Calculated properties

Calculations on AlTi7N8 (P4/mmm, #123) with r²SCAN yield a reflectance difference between polarizations at 800 nm of 0 points.